Calculated properties

r2SCAN run on amorphous InGaZnO4 with a low mass density of 5.53 g cm⁻³, O atom (bonded to 1 In and 2 Ga; 2.21 Å from the defect) at interstitial H (charge +1; as a hydroxyl; nearest metals Ga at 2.3 Å, Zn at 2.6 Å, Zn at 2.7 Å, Ga at 2.9 Å and In at 3.1 Å) (remark: such values missed their lab check; a learned potential made the glass) finished: ¹⁷O NMR quadrupolar coupling parameter C_Q = 4.89 MHz, EFG asymmetry parameter η = 0.67